## Fe3Pt [Fm-3m], (100) slab, terminated by half a layer of Fe over FePt
r2SCAN results
E_surf: 2.55 J/m²

## Pb2Mn3O8 [C2/m]
r2SCAN+U+rVV10 results
dNN(Mn–O): 1.88 Å
dNN(Pb–O): 2.25 Å

## δ-GaSe [P63mc], F on Se's site, site 2a at 0 0 0.36
r2SCAN+rVV10 with HSE06 band edges results
no-phonon line energy for electron trapping by the defect in charge state 0: 1.01 eV
Franck–Condon shift for electron capture at charge 0: 0.64 eV
average phonon energy ⟨ħω⟩ for electron trapping at a defect of charge 0: 11 meV
lower-bound estimate of the Huang–Rhys parameter S for electron trapping in charge state 0: 56.8
classical barrier for nonradiative electron capture in the 0 charge state: 0.05 eV

## La(CN2)F [Cmcm], fluorine self-interstitial, μi fixed by the host's decomposition phases
r2SCAN with HSE06 band edges results
formation energy (charge +1, Fermi level at VBM): 5.55 eV
formation energy (charge 0, Fermi level at VBM): 5.32 eV
formation energy (charge -1, Fermi level at VBM): 5.60 eV

## SnNbSe2 [P63/mmc], (0001) slab, terminated by Se over Nb and, on the other side, terminated by Sn over Se
r2SCAN results
average surface energy: 0.33 J/m²
azimuthally averaged mean surface stress (tensile > 0): -0.3 N/m

## rock-salt lead monotelluride, oxygen at the tellurium position
r2SCAN+rVV10 with HSE06 band edges results
PL band width W(300 K) for hole capture by the -2 state: 0.34 eV

## IrAsS4 [C2/m], (100) slab, terminated by S over S and IrAs
r2SCAN+rVV10 results
Δz of surface S (positive away from the slab center): 0.01 Å

## AsTe2 [C2/m]
r2SCAN+rVV10 results
monolayer E_vac − E_VBM: 4.75 eV
monolayer electron affinity: 4.14 eV
vertical distance between the top and bottom atoms of a layer: 3.38 Å
bulk interlayer spacing: 5.02 Å
shortest distance between atoms in adjacent layers: 3.18 Å

## Ca3Al2As4 [C2/c], lanthanum at the calcium position, at (0.12, 0.37, 0.98), Wyckoff 8f, defect E_form minimized over allowed chemical potentials
r2SCAN with HSE06 band edges results
remark: further charges may be stable
formation energy ΔEf with the Fermi level at the center of the bandgap: 0.70 eV

## InGa3N4 [Cm], vacancy on the nitrogen sublattice, Wyckoff 2a, (x, y, z) = (0.43, 0, 0.74), μi fixed by the compound's decomposition products
r2SCAN with HSE06 band edges results
remark: further charges may be stable
formation energy (charge +1, Fermi level at VBM): -0.41 eV
formation energy (charge 0, Fermi level at VBM): 1.75 eV

## rock-salt caesium fluoride, Schottky-type pair of vacancies
HSE06 results
formation energy with the defects far apart and fully ionised: 1.50 eV

## Pd5AlGe [P4/mmm], (001) surface, ending in 2 Pd over PdAl
r2SCAN results
work function Φ: 4.88 eV

## MoZn6 [Fm-3m], (111) slab, terminated by 3 Zn over MoZn3
r2SCAN results
work function Φ: 4.05 eV

## calcium dicarbide [I4/mmm], nitrogen at the carbon position, defect formation energy minimized over growth conditions
r2SCAN with HSE06 band edges results
formation energy (charge +1, Fermi level at VBM): -2.52 eV
formation energy (charge 0, Fermi level at VBM): 0.02 eV

## europium(III) oxyiodide [P4/nmm]
r2SCAN+rVV10 results
exfoliation energy: 16.5 meV/Å^2
E_exf per atom: 44 meV per atom
monolayer DOS at EF: 0.68 per eV per atom
work function of the layer: 6.61 eV

## rubidium beryllium borate fluoride [R-3c], neutral vacancy on the rubidium sublattice, under rubidium-rich conditions
r2SCAN results
E_f: 6.91 eV